compound & space group & system & measured & theory & remark & result \\
\hline
Cd2TeSe & R3m & electrons & - & HSE06 + SOC & - & Seebeck coefficient at 300 K and a carrier concentration of 1e+18 cm⁻³ -212 uV/K; Seebeck coefficient at 300 K and a carrier concentration of 1e+19 cm⁻³ -72 uV/K \\
Ta2O5 & Cm & electrons & - & HSE06 + SOC & - & Seebeck coefficient at 900 K and a carrier concentration of 1e+18 cm⁻³ -764 uV/K; Seebeck coefficient at 900 K and a carrier concentration of 1e+19 cm⁻³ -566 uV/K; Seebeck coefficient at 900 K and a carrier concentration of 1e+20 cm⁻³ -367 uV/K; Seebeck coefficient at 900 K and a carrier concentration of 1e+21 cm⁻³ -169 uV/K \\
TeZn & No. 186 & - & TeZn (cubic, F-43m): static permittivity 10.4 (300 K) & r²SCAN and r²SCAN+rVV10 & - & static dielectric constant 10 \\
Al$_2$As$_2$Cs$_2$O$_7$ & No. 44 & - & - & r2SCAN & - & mean atomic volume 19 Å³ per atom \\
F$_5$InZr & No. 14 & - & - & r2SCAN & - & frequency ω of the strongest infrared-active mode 432 cm⁻¹; intensity of the strongest IR band 807 km/mol; ΣI_IR 2960 km/mol; ω$_{LO}$,max 585 cm⁻¹ \\
CsO$_4$PPb & No. 62 & - & - & HSE06 & - & electronic contribution to the dielectric constant 3.06; optical index n 1.75; birefringence 0.048; reflectance R (hν < E$_g$) 0.074; α$_e$ 12.5 Å³ per formula unit \\
ullmannite-type BiIrTe & - & - & - & r2SCAN & - & maximum thickness-shear electromechanical coupling coefficient k² 0.1 %; highest e$_{31}$,f under substrate clamping 0.16 C/m2; (e$_{31}$,f²/ε)_max 0.1 GPa \\
orthorhombic BaH$_2$ & - & - & - & r2SCAN & - & electronic contribution to the dielectric constant 3.94; ε$_{ionic}$ 6.52; optical index n 1.99; birefringence 0.038; reflectance R (hν < E$_g$) 0.109; α$_e$ 6.56 Å³ per formula unit \\
B$_6$Sr & No. 221 & hole transport & - & r²SCAN + SOC & The undoped crystal's own electrons and holes change the coefficient by 10 μV/K or more up to 10¹⁹ per cm³ at 300 K, up to 10²⁰ at 600 K and up to 10²⁰ at 900 K, and the second set's often at heavier doping and lower temperature too. Those values hang on the gap, and on giving electrons and holes the same relaxation time. r2SCAN usually makes a gap too narrow. HSE06 gives these bands a gap of 0.41 eV & Seebeck coefficient at 300 K and a carrier concentration of 1e+18 cm⁻³ 23 uV/K; Seebeck coefficient at 300 K and a carrier concentration of 1e+19 cm⁻³ 99 uV/K; Seebeck coefficient at 300 K and a carrier concentration of 1e+20 cm⁻³ 118 uV/K; Seebeck coefficient at 300 K and a carrier concentration of 1e+21 cm⁻³ 38 uV/K \\
CaCu$_2$Sn$_2$ & No. 12 & - & - & r2SCAN & - & average Ca vibrational frequency ω$_{av}$ 132 cm⁻¹; average Cu vibrational frequency ω$_{av}$ 150 cm⁻¹; average Sn vibrational frequency ω$_{av}$ 112 cm⁻¹ \\
β-KSiH3 & Pnma & holes & - & r²SCAN + SOC & - & Seebeck coefficient at 900 K and a carrier concentration of 1e+18 cm⁻³ 750 uV/K; Seebeck coefficient at 900 K and a carrier concentration of 1e+19 cm⁻³ 552 uV/K; Seebeck coefficient at 900 K and a carrier concentration of 1e+20 cm⁻³ 353 uV/K; Seebeck coefficient at 900 K and a carrier concentration of 1e+21 cm⁻³ 153 uV/K \\
AsAuO$_3$ & No. 12 & temperature: 300 K & - & r2SCAN & - & lattice thermal conductivity along the a axis 17 W/(m·K); κ$_L$,b 14 W/(m·K); c-axis lattice thermal conductivity 21 W/(m·K) \\